Simulation summary

Calculations on atomic Al adsorbed on Al/Ir-terminated IrAl(110) precovered with 3.9 Al per nm² (supercell area of 1.02 nm²) with rev-vdW-DF2 yield a minimum adsorbate–surface Al–Ir distance of 2.57 Å and a shortest adsorbate-surface Al-Al bond length of 2.89 Å.